First-principles data

Task: estimate the DFT (PBEsol) result for ZnRhSr2 in R3m.
Answer: E_f -0.31 eV per atom

Task: estimate the DFT (LDA) result for In5As3Sb2 in R3m (remark: doubtful: it includes the strain energy of another functional's geometry).
Answer: E_f -0.14 eV per atom

Q: What does DFT (LDA) give for MgCaSe2 in C2/m?
A: The E_f is -1.57 eV per atom.

Task: estimate the hybrid DFT (HSE06) result for InGaPSb in R3m (remark: doubtful: it includes the strain energy of another functional's geometry).
Answer: E_f -0.16 eV per atom